Simulation summary

wurtzite GaN (P63mc), As on N's site next to Mn on Ga's site, charge -1, spin 5/2, about C3v symmetry, nucleus: Mn with 3 N at 2.05 Å and 1 As at 2.35 Å, part of the defect and with the most spin by DD-PBE0 on HSE06 geometries (remark: not checked against measurements) → manganese-55 quadrupolar coupling constant 36.7 MHz
diamond cubic silicon, pair made of a substitutional gold atom and manganese in an interstitial position, charge -1, spin 5/2, about C3v symmetry, nucleus: Mn with 9 Si at 2.50 to 2.76 Å and 1 Au at 2.52 Å, part of the defect and with the most spin by DD-PBE0 on HSE06 geometries (remark: not checked against measurements; sensitive to the k-mesh) → manganese-55 quadrupolar coupling constant -36.3 MHz
rutile germanium dioxide (P4₂/mnm), substitutional manganese impurity at the germanium site, charge 0, spin 3/2, about D2h symmetry, nucleus: Mn with 6 O at 1.88 to 1.91 Å, part of the defect and with the most spin by PBEsol on HSE06 geometries (remark: not checked against measurements) → manganese-55 quadrupolar coupling constant -9.46 MHz